First-principles data

Crystal  Space group  System  Method  Result
MnTiF6  R-3  neutral F vacancy, 32-atom cell, from the pure elements  DFT-PBEsol  E_f 5.15 eV
Nb₂LiKO₆  R3  -  vdW-DF-cx  V/N 12.3 A^3/atom
MgHf3N  Cmcm  (110) surface, 9.4 Å film  DFT-PBEsol  electron work function 3.34 eV
Al₃Ga₂In₂N₇  Cm  -  PET-OMAD-S (machine-learned potential)  isotropic aggregate VP 7.248 km/s; aggregate shear-wave velocity VS 3.969 km/s; Debye temperature from elastic wave velocities 575.2 K